Q: What does optPBE-vdW give for CrMn2Ni [Fm-3m] (+3.6% biaxial strain in the (001) plane) (remark: doubtful; without LO-TO splitting)?
A: The highest Γ-point phonon frequency is 251 1/cm.

Q: What does LDA give for HgGaSTe [No. 164] (remark: without LO-TO splitting)?
A: The highest Γ-point phonon frequency is 356 1/cm.

Q: What does PBEsol give for La₂SiO₅ (lanthanum oxyorthosilicate) [No. 141] (remark: without LO-TO splitting)?
A: The highest Γ-point phonon frequency is 844 1/cm.

Q: What does MACE-MPA-0+D3(BJ) (machine-learned potential) give for Hf₂ZrSSe₅ [No. 8] (-2% equibiaxial strain in (001)) (remark: without LO-TO splitting)?
A: The highest Γ-point phonon frequency is 301 1/cm.

Task: estimate the PBEsol result for ZnInGaS₄ [No. 82] (lattice parameters set to ZnInGaSe₄ values) (remark: without LO-TO splitting).
Answer: highest Γ-point phonon frequency 313 1/cm

Task: estimate the HSE06 result for YNiAuZn [R3m] (+0.75% biaxial strain in the (0001) plane) (remark: without LO-TO splitting).
Answer: highest Γ-point phonon frequency 193 1/cm

Task: estimate the HSE06 result for Zr₆WPt [No. 139] (remark: without LO-TO splitting).
Answer: highest Γ-point phonon frequency 211 1/cm

Q: What does r2SCAN give for Sc3InAlN5 [I4mm] (remark: without LO-TO splitting)?
A: The highest Γ-point phonon frequency is 793 1/cm.

Q: What does HISS give for CaAgCuSi₂ [No. 119] (at a pressure of 4.5 GPa) (remark: without LO-TO splitting)?
A: The highest Γ-point phonon frequency is 485 1/cm.

Q: What does PBEsol give for Al4ZrTiO10 [Amm2] (remark: without LO-TO splitting)?
A: The highest Γ-point phonon frequency is 853 1/cm.

Q: What does HSE06 give for CoPdGe₄ [No. 166] (remark: without LO-TO splitting)?
A: The highest Γ-point phonon frequency is 250 1/cm.

Q: What does PBEsol give for NaAgMgSnS₄ [No. 82] (remark: without LO-TO splitting)?
A: The highest Γ-point phonon frequency is 343 1/cm.